| formula | system | method | remark | workfunction [eV] |
|---|---|---|---|---|
| MoSe2 | Nb_Mo in a sheet, 8.33% Nb doping | WC | doubtful: the k-mesh, or the interpolation on it, may be too coarse | 5.38 |